Computed values

With r2SCAN on r2SCAN+rVV10 geometries, we obtain for a surface Ga atom (bonded to 3 O, and to N of the adsorbate; 1.0 Å below the adsorbate-free surface's top heavy atom) beside reacted Ta(NMe2)5 (turned into C10H31N5Ta (with H from the slab, on Ga and O)) on am-InGaZnO₄ with a surface OH concentration of 6.9 per nm² (surface coverage 0.86 nm⁻²) (remark: one small patch, and a learned potential made the glass; the surface is metastable, as it has a lower form; other products may be lower) a Bader charge of Ga (ground state) of 1.83 e and a Bader charge of Ga (with the core hole, counting its charge) of 2.19 e.

With r2SCAN, we obtain for P on N's site next to interstitial H in wurtzite GaN (P63mc) (charge +1, atom: Ga with 2 N at 1.85 Å, 1 H at 1.90 Å and 1 P at 2.18 Å, 1.9 Å from the defect) a Bader charge of Ga (ground state) of 1.33 e and a change in the Bader charge of Ga (from the perfect crystal) of -0.28 e.

With r2SCAN, we obtain for the N_As–Va_As center in As1 Ga1 (q = +1) a Bader charge of Ga (one atom 1.6 Å from the defect's centre) of 0.86 e, a Bader charge of Ga (one atom 2.8 Å from the defect's centre) of 0.85 e, a Bader charge of Ga (one atom 2.9 Å from the defect's centre) of 0.87 e, a Bader charge of Ga (one atom 3.0 Å from the defect's centre) of 0.43 e, a Bader charge of As (one atom 3.2 Å from the defect's centre) of -0.64 e and a Bader charge of As (one atom 3.4 Å from the defect's centre) of -0.66 e.

Calculations on the Va_O defect in monoclinic Ga₂O₃ (charge +2, Ga position with CN 4 and d(Ga–O) = 1.84–1.87 Å, plus O position with CN 4 and d(O–Ga) = 1.87–2.08 Å) with r2SCAN yield a Bader charge of Ga (one atom 1.3 Å from the defect's centre) of 1.88 e, a Bader charge of O (mean over 2 atoms 1.9 Å from the defect's centre) of -1.29 e, a Bader charge of O (one atom 2.1 Å from the defect's centre) of -1.27 e, a Bader charge of O (mean over 3 atoms 3.2 Å from the defect's centre) of -1.29 e, a Bader charge of Ga (one atom 3.3 Å from the defect's centre) of 1.95 e and a Bader charge of Ga (mean over 2 atoms 3.4 Å from the defect's centre) of 1.95 e.